DFT results

Compound	Case	Functional	Remark	Alloy formation energy referenced to the corresponding PtSe2 and ZrSe2 sheets [meV atom⁻¹]
Pt3Se8Zr	isolated sheet	GFN1-xTB (tight binding)	doubtful: the cell and its end members may not have kept one structure	-105.8